With LDA, we obtain for a neutral As vacancy in CdAs2O6 (P-31m) (27-atom cell) a net spin moment of the cell of 5 μB and a largest spin moment on one atom of 0.624 μB.
Calculations on a Br-on-S substitution (Br_S) in AuCu3OS (R3m, #160) (1 in every 4 substituted) with PBE yield a mean distance from the doped site to its 4 nearest neighbours of 2.546 Å and a change in volume per atom of -2.845 %.
With PBE, we obtain for a sheet of InBr an ionization energy of 5.11 eV.
With SevenNet-0 (machine-learned potential), we obtain for N substituting for O (site 2 of 8) in Mg3Zn5O8 (Pm) (1 in 16) a substitution energy of 4.18 eV.
With rev-vdW-DF2, we obtain for a two-dimensional crystal of alpha-germanium selenide (Pnma, #62) (3-layer stack) a cleavage energy of 0.51 J/m2.
With PBE, we obtain for HfGeO4 (hafnium germanate) (Pc, #7) a bulk modulus of 199 GPa. Experiment gives HfGeO4 (I41/a) a bulk modulus of 242 GPa.
With PBEsol, we obtain for the (11-20) facet of RbSrCO3F (P-6m2, #187) (10.5 Å thick) a surface energy of 0.45 J/m2.
With r2SCAN+D3(BJ), we obtain for Ca substituting for Sc in ScAgP2S6 (P-31c) (1 in 4) a substitution energy of 1.26 eV.
With rev-vdW-DF2, we obtain for ZrSeTe (P3m1, #156) a density of states within about 0.2 eV of the Fermi level of 0.262 states/eV per atom and a mean Fermi velocity of 4.242 10⁵ m/s.
Calculations on a neutral Al vacancy (V_Al) (site 1 of 2) in ScGaAl2O6 (R3, #146) (supercell size: 40 atoms) with PBE yield a net spin moment of the cell of 3 μB and a largest spin moment on one atom of 0.360 μB.
With PET-OMat-S (machine-learned potential), we obtain for neutral interstitial Ga (Ga_i) in Al5GaNP2As3 (Cm, #8) (36-atom host supercell, chemical potentials taken from the elemental phases) a defect formation energy of 1.22 eV.
Calculations on the (110) facet of TiAu4 (I4/m, #87) (9.1 Å thick) with EAM (force field) yield a surface energy of 1.16 J/m2.
With r2SCAN+D3(BJ), we obtain for Ga3Te2Se (Cm) (remark: doubtful: it includes the strain energy of another functional's geometry) an energy of formation of -0.49 eV/atom.
With PBE, we obtain for a B-on-N substitution (B_N) in Hf4C3N (Cmmm, #65) (1 in every 4 substituted) (remark: doubtful: it includes the strain energy of another functional's geometry) a substitution energy of 2.90 eV.
Calculations on a Sn-on-Al substitution (Sn_Al) in T2-MgAl2C2 (1 in every 12 substituted) with r2SCAN (remark: doubtful) yield a net spin moment of the cell of 0.125 μB and a largest spin moment on one atom of 0.024 μB.
With PBE, we obtain for a (111) slab of W (tungsten) (t ≈ 7 Å, outermost W atoms replaced with Au) a work function of 4.83 eV.
Calculations on a (0001) film of Si3N4 (about 7 Å thick, with Sb for the outermost N) with HSE06@PBE yield a calculated smallest direct gap of 2.355 eV.
Calculations on a two-dimensional crystal of MoSeTe (Pnma, #62) (2-layer stack) with r2SCAN+D3(BJ) yield a cleavage energy of 0.43 J/m2.
With GLLB-SC, we obtain for the (010) facet of SnSi5 (Imm2, #44) (d_slab = 11.9 Å, hydrogen termination) a calculated band gap of 1.08 eV.
With PBE+D3(BJ), we obtain for neutral antisite Sn on the S sublattice (Sn_S) in Sn2SSe3 (P3m1, #156) (supercell size: 24 atoms) a mean outward shift of the defect site's first shell of neighbours of -0.001 Å and a largest shift of a host atom of 0.237 Å.
Calculations on Ga2AlAs3 (Cm, #8) (-1.6% biaxial strain in the (10-10) plane ({211} of the parent cubic lattice)) with HSE06@PBE yield a calculated widest gap near the Fermi level of 1.310 eV and a calculated gap between filled and empty levels of 1.310 eV.
With MACE-MPA-0 (machine-learned potential), we obtain for Ti5RuAl10 (P4mm, #99) a shear modulus (Hill average) of 71.46 GPa, a Young's modulus (Hill average) of 181.4 GPa, an elastic constant C11 of 185.0 GPa, an elastic constant C12 of 106.0 GPa, an elastic constant C13 of 98.39 GPa and an elastic constant C33 of 202.3 GPa.
Calculations on Sn4GeC3 (P-43m) with PBE yield a volume of 19.3 Å³/atom.
Calculations on Hf2Ti2CN3 (R-3m, #166) with PET-MAD-S 1.6 (machine-learned potential) yield a bulk modulus of 221 GPa.